Calculated properties

Crystal & Symmetry & System & Theory & Remark & Result \\
\hline
Y2CBr2 & R-3m & As substituting for C, 1 in 7 & HSE06+D3(BJ) & - & calculated widest band gap in the vicinity of the Fermi level 1.486 eV; calculated energy of the lowest unoccupied state relative to the highest occupied state 0.000 eV \\
(101)-oriented PtTiBa surface & #129 & 11.6-Å-thick slab & PBEsol & - & E$_{vac}$ − E$_{F}$ 3.27 eV \\
WMoNb$_{2}$S$_{6}$Se$_{2}$ & #1 & - & r2SCAN+rVV10 & doubtful: it includes the strain energy of another functional's geometry & E$_{f}$ -1.07 eV per atom \\
wolframite-type WMgO$_{4}$ & - & point defect Ag$_{\mathrm{Mg}}$, on 1 of 4 sublattice sites & HSE06 & - & substitution energy 7.00 eV \\